Simulation summary

According to DFT (LDA), Ag on the Rh site in Hf$_{3}$RhCu$_{2}$Al$_{3}$ [P31m, no. 157] (substitution level 1/6) (remark: doubtful: it includes the strain energy of another functional's geometry) has a substitution energy of 1.77 eV.
At the PET-OMat-S+D3(BJ) (machine-learned potential) level, Pb on the Sb site (3-fold site) in InSb$_{2}$Se$_{3}$ [P-3m1, no. 164] (substitution level 1/12) shows a substitution energy of 0.34 eV.
According to DFT-HSE06, Cu on the Ag site in Y$_{2}$RuAgC [P4/mmm, no. 123] (substitution level 1/6) has a substitution energy of 0.31 eV.
At the DFT-HSE06 level, Cd on the Zn site in ZrCuSiAs-type LaZnAsO [P4/nmm, no. 129] (substitution level 1/8) (remark: doubtful: it includes the strain energy of another functional's geometry) shows a substitution energy of 0.47 eV.
According to DFT-r2SCAN, N on the O site in Ag$_{5}$Pb$_{2}$O$_{6}$ [P-31m, no. 162] (substitution level 1/12) has a substitution energy of 3.09 eV.
According to r²SCAN+D3(BJ), Br substituting for Cl in NaO2Cl [C2/c] (1 in 6) has a substitution energy of 0.13 eV.
At the DFT-HSE06 level, Sc on the Hf site in ordered Hf$_{0.25}$Zr$_{0.75}$Bi [Pmmn, no. 59] (substitution level 1/4) shows a substitution energy of -0.75 eV.
According to MACE-MPA-0 (machine-learned potential), Rh on the Ir site (next to 6 Al, 4 Ir, 2 Ru and 2 Ti) in Ti$_{2}$Ru$_{3}$Ir$_{3}$Al$_{4}$ [Imm2, no. 44] (substitution level 1/6) has a substitution energy of -0.13 eV.
At the DFT-PBEsol level, Sb substituting for Bi in Bi2OS2 [Ibam] (1 in 12) shows a substitution energy of 0.18 eV.
According to DFT-r2SCAN, Ta on the vanadium site (site 1 of 3) in V$_{6}$MoRu [P4/mmm, no. 123] (substitution level 1/24) has a substitution energy of 0.41 eV.
At the r²SCAN+SOC level, Ba substituting for Ti in C15 TiCo2 [Fd-3m] (1 in 8) shows a substitution energy of 4.33 eV.
At the DFT-PBEsol level, As on the S site (site 2 of 3) in In$_{6}$TeS$_{3}$Se$_{2}$ [P3m1, no. 156] (substitution level 1/9) (remark: doubtful: it includes the strain energy of another functional's geometry) shows a substitution energy of 1.42 eV.
According to PET-OMat-S (machine-learned potential), Re on the Te site (3-fold site) in GeAs$_{2}$Te$_{4}$ [R-3m, no. 166] (substitution level 1/16) (remark: doubtful: it includes the strain energy of another functional's geometry) has a substitution energy of 1.58 eV.
At the DFT-HSE06 level, W on the Mo site in TiMoAl$_{4}$ [I-4m2, no. 119] (substitution level 1/4) shows a substitution energy of 0.68 eV.
At the DFT-PBEsol level, Au substituting for Pb in PbZrO3 [Imma] (1 in 8) shows a substitution energy of 4.40 eV.
According to DFT-r2SCAN, Re on the Zr site (4-fold site) in Zr$_{3}$GeO$_{8}$ [I-42m, no. 121] (substitution level 1/12) has a substitution energy of 8.58 eV.
According to r²SCAN+SOC, Sn on the Al site in Pt$_{2}$PdAl [Fmmm, no. 69] (substitution level 1/8) (remark: doubtful: it includes the strain energy of another functional's geometry) has a substitution energy of 1.31 eV.
At the DFT-PBEsol level, W on the Zr site (site 1 of 2) in Hf$_{2}$Zr$_{2}$NbN$_{5}$ [C2, no. 5] (substitution level 1/6) shows a substitution energy of 3.64 eV.
According to PET-OMAD-S (machine-learned potential), Bi on the Sb site in La$_{6}$RhSb$_{2}$ [P31m, no. 157] (substitution level 1/6) has a substitution energy of 0.59 eV.
According to r²SCAN+rVV10, Ge on the Sb site in Cs$_{3}$SbTe$_{3}$ [R3m, no. 160] (substitution level 1/4) has a substitution energy of 0.68 eV.
At the DFT (LDA) level, I on the Te site (site 2 of 4) in a sheet of TaMoTe$_{4}$ (substitution level 1/24) (remark: doubtful: it includes the strain energy of another functional's geometry) shows a substitution energy of -0.64 eV.
At the DFT-HSE06 level, Bi on the Ni site in nickel germanate (Ni$_{2}$GeO$_{4}$) [Fd-3m, no. 227] (substitution level 1/8) (remark: doubtful: it includes the strain energy of another functional's geometry) shows a substitution energy of 5.32 eV.
At the DFT-HSE06 level, Hf on the Nb site in niobium monosulfide (NbS) [P3m1, no. 156] (substitution level 1/18) shows a substitution energy of -1.03 eV.
At the TM level, Hf substituting for Zr (site 3 of 3) in ScZr5N6 [C2/m] (1 in 15) (remark: doubtful: it includes the strain energy of another functional's geometry) shows a substitution energy of -0.06 eV.